We ran WC on Cd incorporated on the Si sublattice (CdSi) in Nb₃Si₂ (P4/mbm) (1 out of 12) and found that its DOS near E_F (about ±0.4 eV) is 0.558 states/eV per atom.

When O incorporated on the N sublattice (ON) in InGaNSb (Pmn2₁) (1 out of 8) is calculated with r2SCAN-L, the DOS near E_F (about ±0.4 eV) is 0.205 states/eV per atom.